HSE06 on r2SCAN+rVV10 geometries run on Hf0.5Zr0.5O2 in the tetragonal P42/nmc structure with Gd replacing 6.25% of the cations, charge-balanced by vacancies on 1.56% of the O sites, polar-phase (001) in-plane lattice, ε∥ = 0%, this phase in its lowest-energy epitaxial orientation, single quasirandom Hf15Zr15Gd2O63 supercell (remark: not checked against measurements; 4f levels left out) finished: highest occupied electronic level measured from that of the polar Pca2_1 film, with energies lined up at the anions = -0.06 eV, CBM position referenced to the CBM of the polar Pca21 film, using anion alignment = 0.79 eV
harmonic transition-state theory on r2SCAN+rVV10//rev-vdW-DF2 run on CH2C(O)CHCO* → CHC(O)CHCO* + H* on Ru(10-11) (remark: the same calculation in rev-vdW-DF2 missed its lab check on barriers) finished: log₁₀ of the forward rate constant kf (s⁻¹) at 200 °C = 5.1, log₁₀ of the forward rate constant kf (s⁻¹) at 300 °C = 6.5, log₁₀ of the forward rate constant kf (s⁻¹) at 400 °C = 7.5, log10 of the site-normalized backward rate constant in s⁻¹ at unit coverages, 300 °C = 5.9
ωB97M-V/C-PCM//B3LYP-D4 run on aqueous-phase rupture of the Si–O linkage by H2O in aluminum silicate modeled as the cluster Si(OH)3-OAl(OH)2(H2O), associative mechanism, in pure water, 3 extra water molecules treated explicitly (remark: this method missed its lab check; includes the metal's uptake of water; the metal may hold too few waters; forms with a further bridge, which can be much lower, were left out) finished: free energy of the pre-reaction complex with respect to the isolated reactants at 25 °C = -20.3 kJ/mol, G_rel of the Si–O bond-forming, H-transfer transition state TS1 (25 °C, zero at separated reactants) = 50.4 kJ/mol, G_rel of the 1st intermediate (adduct, T = 25 °C, referenced to separated reactants) = 47.8 kJ/mol, TS2 free energy vs. free reactants (2 H transfers, 25 °C) = 64.1 kJ/mol, second-intermediate free energy referenced to the free reactants (adduct, 25 °C) = 40.3 kJ/mol, Gibbs free energy of TS3 (Si-O bond cleavage) relative to the separated reactants at 25 °C = 40.1 kJ/mol
r2SCAN ΔSCF run on amorphous In-Ga-Zn oxide (In:Ga:Zn = 1:3:2), Zn atom (neighbours O at 1.91, 1.94, 1.96 and 2.32 Å; nearest metal Ga at 2.82 Å; 2.35 Å from the defect) at interstitial H (charge +1; as a hydroxyl; nearest metals Zn at 2.4 Å, Zn at 2.5 Å, Ga at 2.6 Å, Zn at 2.7 Å and In at 2.7 Å) (remark: not checked against measurements; a learned potential made the glass; without the cell's charged background, about 0.2 eV higher per unit of positive charge) finished: EB(Zn 2p) − ⟨EB(Zn 2p, defect-free film)⟩ = 0.64 eV
B2GP-PLYP-D3(BJ)//ωB97X-D3(BJ) run on gaseous Cu(CO), name: carbonylcopper (remark: not checked against measurements; a ground state's spin is unsure) finished: adiabatic EA with the anion optimized to a complex of weakly interacting fragments = 0.67 eV, vertical detachment energy of the anion (weakly bound fragments) = 1.10 eV
HSE06-D3(BJ)//r2SCAN+rVV10 run on bare GaN(10-10), etch step (*N)2(*NCl)GaCl → the surface without it + GaCl(g) (GaCl leaving; once the site has reacted with 1 Cl2), 0.99 nm² cell finished: calculated electronic band gap of the thin slab prior to the step, with surface states included = 2.86 eV, slab valence band maximum (VBM) including surface states, relative to vacuum, before reaction = -6.86 eV, energy of the lowest unoccupied state of the initial slab, referenced to vacuum = -3.99 eV, calculated Eg (thin slab with surface states, after the step, any gaseous product desorbed) = 0.96 eV, highest occupied orbital energy ε_HOMO of the slab relative to E_vac (post-step, any volatile product removed) = -6.29 eV, E_LUMO of the reacted slab (E_vac = 0, any gas product removed) = -5.33 eV
ωB97X-D3(BJ) run on reactant complex of the gas-phase protolysis Ni(tmeda)Cl2 + CH3OH → Ni(tmeda)(CH3O)Cl + HCl, triplet; tmeda: tetramethylethylenediamine finished: d(H–Cl) for the bond formed by the reaction = 2.25 Å, MBO of the H–Cl bond that forms in the reaction = 0.10
rev-vdW-DF2 run on reaction Ti(CH3)2Cp2* → Ti(CH2)(CH3)Cp2* + H* on Si-terminated C54-TiSi2(111) (remark: this method missed its lab check) finished: activation energy from the adsorbed reactant = 0.48 eV, saddle-point energy with respect to the gaseous reactant = -0.19 eV
HSE06 on r2SCAN geometries run on a-InGaZnO (In:Ga:Zn = 3:1:2), H atom (neighbours Zn at 1.68 Å (which has 3 O), In at 1.92 Å (5 O); nearest O at 2.49 and 2.64 Å) at interstitial H (charge -1; as H on metal; nearest metals Zn at 1.7 Å, In at 1.9 Å, Ga at 2.4 Å, Zn at 3.2 Å and In at 3.3 Å) (remark: such values missed their lab check, which had only other elements; a learned potential made the glass; usually not the lowest form at this charge) finished: ²H C_Q = 0.064 MHz, EFG tensor asymmetry = 0.26
r2SCAN ΔSCF on r2SCAN+rVV10 geometries run on bare Mo(110), P atom (bonded to 3 H, and to Mo of the surface) of intact adsorbed PH3, coverage 0.89 per nm² (remark: not checked against measurements; at best metastable, as a reacted form is lower) finished: XPS chemical shift of P 2p3/2 vs. P bonded to 3 H in PH3(g) (adsorbate-free surface work function added) = -2.84 eV, initial-state component of the P 2p3/2 XPS chemical shift with respect to P coordinated by 3 H in gaseous PH3, after addition of the adsorbate-free substrate's work function = 1.22 eV, screening contribution ΔE_scr to the P 2p3/2 XPS shift from P with 3 H nearest neighbours in PH3 vapour, after adding the surface's pre-adsorption work function = -4.06 eV
PBE0-D3(BJ)/SMD//B3LYP-D4 run on Nb–O bond cleavage in NbO(OH)2-ONbO(OH)2 (a cluster model of Nb2O5) by OH⁻ in aqueous solution, 3 additional explicit water molecules, 1 M etchant, hydrolysis (remark: this method missed its lab check; the change with temperature is unreliable; the metal has fewer neighbors than in many solids, so may react far more easily than its film; the metal may hold too few waters; ωB97M-V's barriers on metals are below measured ones; forms with a further bridge, which can be much lower, were left out) finished: log₁₀(k_TST/s⁻¹) per bond (80 °C, [etchant] = 1 M) = 6.2
harmonic transition-state theory on optB88-vdW//rev-vdW-DF2 run on AlI2* → AlI* + I* on Al/Ni-terminated NiAl(110) (remark: the same calculation in rev-vdW-DF2 missed its lab check on barriers) finished: log₁₀ of the forward rate constant kf (s⁻¹) at 200 °C = 10.9, log₁₀ of the forward rate constant kf (s⁻¹) at 300 °C = 11.1, log₁₀ of the forward rate constant kf (s⁻¹) at 400 °C = 11.3, log10 of the site-normalized backward rate constant in s⁻¹ at unit coverages, 300 °C = 11.0
LAK on r2SCAN geometries run on amorphous indium-gallium oxide (2:1 In:Ga), O atom (bonded to 4 In; 3.50 Å from the defect) at an O vacancy holding one H (charge -1; as H on metal; the missing O was bonded to 2 In and 1 Ga; nearest metals In at 1.8 Å, In at 2.2 Å, Ga at 2.9 Å, Ga at 3.2 Å and Ga at 3.2 Å) (remark: such values missed their lab check; a learned potential made the glass; it may ionize in a larger cell; metals trap two of the electrons, and in HSE06 such forms are almost never as stable as charge +1; the sign means little, as η is near 1) finished: ¹⁷O quadrupole coupling constant (C_Q) = -1.40 MHz
DFT (r2SCAN) run on amorphous-phase InGaZnO4, O atom (bonded to 2 Ga and 2 Zn; 3.32 Å from the defect) at interstitial H (charge -1; as H on metal; nearest metals Ga at 1.6 Å, In at 2.5 Å, In at 2.8 Å, In at 3.1 Å and Ga at 3.2 Å) (remark: not checked against measurements; a learned potential made the glass; usually not the lowest form at this charge; without the cell's charged background, about 0.2 eV higher per unit of positive charge; with the core hole its sign may differ) finished: initial-state O 1s core-level shift (CLS) from the mean O binding energy in the defect-free film = -0.04 eV, O 1s binding energy shift in the initial-state approximation, relative to the same atom without the defect = -0.05 eV
DD-r2SCAN run on monoclinic ZrO2 [P21/c], Rh on Zr's site, net spin 1 μB at charge 0 and 0 μB at charge -1 (remark: the host also self-traps holes; from an extrapolated curve; such barriers missed their lab check, and real ones can be far lower) finished: classical barrier for hole capture at charge state -1 (configuration-coordinate diagram) = 0.74 eV
optB88-vdW//rev-vdW-DF2 run on HCOOH(ads) → HCO(ads) + OH(ads) on Ir(111) (remark: not checked against measurements) finished: reaction energy at infinite separation of the adsorbed species = 0.12 eV
r2SCAN+rVV10 run on polar orthorhombic (Pca21) Hf0.5Zr0.5O2 with Mg on 6.25% of the cation sites and compensating vacancies on 3.12% of the O sites, (001) film at 0% biaxial strain, one quasi-random Hf15Zr15Mg2O62 cell finished: mean Mg charge state from Bader partitioning, positive for electron loss = 1.77 e, mean Hf charge state from Bader partitioning, positive for electron loss = 2.72 e, mean Zr charge state from Bader partitioning, positive for electron loss = 2.69 e, mean O charge state from Bader partitioning, positive for electron loss = -1.37 e
r2SCAN+rVV10 run on clean CoSi2(111) surface with Si–Co–Si trilayer termination, Si atom (in C8H21N2Si; bonded to H and 2 N, and to Co of the surface) of reacted SiH2(NEt2)2 (split into C8H21N2Si (on Co and Si) and H (on Co)), surface concentration Γ = 0.91 nm⁻² (remark: other products may be lower) finished: r(Si-H) = 1.49 Å, shortest Si–N bond length = 1.86 Å, d_max(Si–N) = 1.87 Å, Si(adsorbate)-Co(surface) bond distance = 2.17 Å, perpendicular height above the outermost heavy atom of the adsorbate-free substrate = 1.6 Å
PBEsol with a finer k-mesh on r2SCAN+rVV10 geometries run on TiN/o-Hf0.5Zr0.5O2/TiN stack in short circuit ((001)-oriented Pca2_1 film, Ti-terminated (111) electrodes), 8 cation planes thick, ordered alloy, rock-salt TiN strained to fit the film, abrupt single-domain model, polarization counted from cubic fluorite, with Ti in place of all the outermost cations at its top interface (remark: not checked against measurements) finished: excess energy of the P↑ state over the P↓ state = -0.24 J/m2
hybrid DFT (HSE06) run on diamond-cubic germanium [#227], C_Ge–H_i, total magnetic moment 1 μB for q = 0 and 0 μB for q = -1, metastable configuration at q = -1 (remark: such values missed their lab check) finished: PL FWHM (0 K, hole capture, initial charge -1) = 0.15 eV
transition-state theory on r2SCAN+rVV10 run on TiN(111) with a full monolayer of O at the next-layer N lattice sites and 1/3 ML H bonded to O, reaction O-H* + Mo(MeCp)(CO)2(NO) → O-Mo(CO)2(NO)* + MeCpH (Mo(MeCp)(CO)2(NO) = dicarbonyl(methylcyclopentadienyl)(nitrosyl)molybdenum), 0.93 nm² supercell, gas pressure 10 Pa (remark: this method missed its lab check on sticking probabilities; the path was followed in a higher electronic state) finished: activation energy of the reaction from the adsorbed state, from the local Arrhenius slope at 250 °C = 1.42 eV, log10(A / s⁻¹) for the reaction from the adsorbed state at 250 °C = 12.3, log10 of the rate constant from the adsorbed state in s⁻¹ at 250 °C = -1.4, log10 of the rate constant of the reverse reaction in s⁻¹ at 250 °C = 5.6, log10 of the reactive sticking probability at 250 °C = -11.7
HISS run on Si DB backed by three Si atoms near the Si(001)/HfSiO4 interface, 0.6 Å into the Si from interface 1, the upper (001) face of Si against HfSiO4, total charge 0, reaction: Si• + H2O → Si-OH + H (remark: one path at one site in one model; the released atom ends up bonded, not free; an end point may not be fully relaxed; more than one step, with one saddle converged; the path dips below its start; the reactants have a lower arrangement; not checked against measurements) finished: energy barrier from the initial state to the transition state = 0.92 eV
DFT-LDA run on 0°-aligned SnS2 bilayer with AbC-BcA stacking order, bottom-up stacking notation, uppercase anions (remark: not checked against measurements) finished: total energy relative to the AbC AbC-stacked bilayer = 21.50 meV per unit cell, interlayer spacing d (between the facing atomic planes) = 2.899 Å, in-plane rigid-layer mode frequency = 17.9 cm⁻¹, rigid-layer breathing mode frequency = 32.8 cm⁻¹
ωB97M-V//ωB97X-D3(BJ) run on gas-phase decomposition of the Si(CF3)Cl⁻ anion to CF3⁻ and neutral SiCl (remark: not checked against measurements) finished: dissociation energy D_0 = 2.86 eV
transition-state theory with Eckart tunneling on r2SCAN-D4//ωB97X-D3(BJ) run on gas-phase abstraction Ti(N(CH3)2)4 + H → Ti(CH3NCH2)(N(CH3)2)3 + H2 (remark: not checked against measurements) finished: log10(k∞/cm³ molecule⁻¹ s⁻¹) at 100 °C = -8.7, log10(k∞/cm³ molecule⁻¹ s⁻¹) at 200 °C = -8.8, log10(k∞/cm³ molecule⁻¹ s⁻¹) at 300 °C = -8.9, log10(k∞/cm³ molecule⁻¹ s⁻¹) at 400 °C = -8.9
r2SCAN+rVV10 run on clean In0.25Ga0.75N(10-10), reaction NH3(g) → NH2* + H* (dissociative adsorption; NH2 goes to the Ga atom and H to the N atom) at two bonded surface atoms (bare Ga and bare N), 1.39 nm² cell (remark: one random arrangement of the alloy) finished: ΔZPE‡ (transition state minus adsorbed state) = -0.14 eV, zero-point vibrational energy (ZPVE) correction to the TS energy, relative to the separated reactants = -0.03 eV, change in the pre-reaction adsorption energy on including ZPE = 0.12 eV, change in zero-point energy from the separated reactants to the product = 0.07 eV
r2SCAN ΔSCF on HSE06 geometries run on amorphous Al2O3 on amorphous Si3N4, O atom (bonded to 3 Al at 1.77 to 1.93 Å; 1.1 Å into the amorphous Al2O3 from the interface) in a stack (remark: atoms' shifts narrowly missed their lab check; one small model of the interface) finished: O 1s core-electron binding energy shift (ΔCEBE), with the a-Al2O3 interior average set to zero = -0.89 eV
r2SCAN+rVV10//rev-vdW-DF2 run on SiCl(ads) on Mo3Si(110) with Si termination (remark: the same calculation in rev-vdW-DF2 missed its lab check) finished: formation energy w.r.t. SiH4(g) + HCl(g) + H2(g) = -1.52 eV
DFT (PBEsol) run on gadolinium-doped wurtzite GaN (8.33% of cation sites), zero stress, single Ga44Gd4N48 SQS, homogeneous polarization switching via the nonpolar h-BN-like phase finished: half the switched polarization along c = 126.9 μC cm⁻²
PW6B95-D3(BJ)//ωB97X-D3(BJ) run on gas-phase formation of Sn(SiH3)Cl and SiH3Cl from SnCl2 and Si2H6 by silylation (remark: not checked against measurements) finished: enthalpy change from reactants to products at 298 K = 47.8 kJ/mol
DFT (r2SCAN) run on a-InGaZnO (In:Ga:Zn = 3:2:1), Ga atom (bonded to 4 O; 3.35 Å from the defect) at an O vacancy (charge +2; the missing O was bonded to 2 In and 1 Ga; nearest metals In at 2.0 Å, In at 2.4 Å, Ga at 2.6 Å, Ga at 3.0 Å and Ga at 3.4 Å) (remark: such values missed their lab check; a learned potential made the glass) finished: ⁷¹Ga quadrupolar coupling constant C_Q = -11.3 MHz, EFG tensor asymmetry = 0.49
hybrid DFT (HSE06) run on anatase titanium dioxide, point defect In_Ti (remark: this charge state isn't settled) finished: shortest In–O separation, defect charge +3 = 2.01 Å, off-centre displacement of the In atom at charge +3 = 0.17 Å, shortest In–O separation, defect charge +2 = 2.04 Å, off-centre displacement of the In atom at charge +2 = 0.09 Å, shortest In–O separation, defect charge -1 = 2.07 Å, off-centre displacement of the In atom at charge -1 = 0.00 Å